* interstitial oxygen in amorphous InGaZnO₄, at a site where it rests at charge 0 as a peroxide ion, with O bonded to Ga at 2.04 Å, Zn at 2.16 Å, In at 2.27 Å, and O bonded to Ga at 2.06 Å, Ga at 2.15 Å, In at 2.42 Å: DD-PBE0 (remark: a learned potential made the glass; not checked against measurements, and a related check on crystals missed; one site in one model) charge-state transition level (0/2−) under the CBM 1.23 eV, charge-state transition level (0/2−) referenced to the VBM 2.30 eV
* N on O's site in amorphous In-Ga-Zn oxide (In:Ga:Zn = 1:4:1), at an O site originally bonded to Ga at 1.80 Å, Ga at 1.81 Å, Ga at 2.03 Å: HSE06 (remark: a learned potential made the glass; not checked against measurements, and a related check on crystals missed; a single hole may be bound too weakly; one site in one model) charge-state transition level (0/−) under the CBM 0.58 eV, charge-state transition level (0/−) referenced to the VBM 2.24 eV
* N on O's site in amorphous In-Zn oxide (In:Zn = 2:1), at an O site originally bonded to Zn at 1.90 Å, In at 2.05 Å, In at 2.08 Å: r2SCAN (remark: a learned potential made the glass; not checked against measurements, and a related check on crystals missed; the RPA puts such levels lower in energy; one site in one model; includes a lasting rearrangement of the glass) charge-state transition level (+/−) under the CBM 0.27 eV
* O interstitial in amorphous In-Ga-Zn-O (In:Ga:Zn = 10:1:1), site geometry at q = 0: peroxide, O(1)–In 2.29, 2.37 Å, O(2)–Zn 2.07 Å, O(2)–In 2.18, 2.30 Å: DD-PBE0 (remark: a learned potential made the glass; not checked against measurements, and a related check on crystals missed; a single hole may be bound too weakly; one site in one model) charge-state transition level (0/−) under the CBM 0.95 eV, charge-state transition level (−/2−) under the CBM 0.95 eV, charge-state transition level (0/−) referenced to the VBM 1.81 eV, charge-state transition level (−/2−) referenced to the VBM 1.81 eV
* interstitial O in amorphous In-Ga oxide (In:Ga = 1:1), at a site where it rests at charge 0 as a peroxide ion, with O bonded to Ga at 1.90 Å, In at 2.18 Å, In at 2.53 Å, and O bonded to In at 2.13 Å, In at 2.43 Å: HSE06 (relaxed in HSE06) (remark: a learned potential made the glass; not checked against measurements, and a related check on crystals missed; one site in one model) charge-state transition level (0/−) under the CBM 0.77 eV, charge-state transition level (−/2−) under the CBM 1.21 eV, charge-state transition level (0/2−) referenced to the VBM 1.64 eV, charge-state transition level (0/−) referenced to the VBM 1.86 eV, charge-state transition level (−/2−) referenced to the VBM 1.42 eV
* N on O's site in amorphous In-Zn oxide (In:Zn = 1:5), at an O site originally bonded to Zn at 2.00 Å, Zn at 2.11 Å, In at 2.15 Å, In at 2.21 Å: DD-PBE0 (remark: a learned potential made the glass; not checked against measurements, and a related check on crystals missed; one site in one model) charge-state transition level (+/−) under the CBM 0.69 eV, charge-state transition level (+/−) referenced to the VBM 2.21 eV
* H at an interstitial site in amorphous In-Zn oxide (In:Zn = 1:3 at. ratio), number of atoms: 153, sample index: 4: r2SCAN (remark: a learned potential made the glass; not checked against measurements; the RPA puts such levels lower in energy; the trap may ionise in a larger cell) Ec − E(+1/-1), lowest-energy site for each charge state -1.13 eV
* nitrogen substituting for oxygen in amorphous gallium zinc oxide with Ga:Zn = 1:1, O site originally coordinated by Ga (1.89 Å) and three Zn (1.94, 1.97 and 2.05 Å): DD-PBE0 (remark: a learned potential made the glass; not checked against measurements, and a related check on crystals missed; a single hole may be bound too weakly; one site in one model) charge-state transition level (+/0) under the CBM 1.96 eV, charge-state transition level (0/−) under the CBM 2.19 eV, charge-state transition level (+/0) referenced to the VBM 2.23 eV, charge-state transition level (0/−) referenced to the VBM 2.00 eV